First-principles data

Calculations on CmCd3O4 in Pm-3m, cubic with DFT (PBEsol) yield a net spin moment of 0.87 μ_B/atom. With DD-r2SCANH, we obtain for the point defect La_Nb in wolframite InNbO4 (1/4 substitution) a calculated widest gap in the density of states around E_F of 3.319 eV, a calculated highest occupied to lowest unoccupied eigenvalue gap of 0.000 eV, a total magnetization of the cell of 2 Bohr magnetons and a largest atomic spin magnetic moment of 0.423 Bohr magnetons.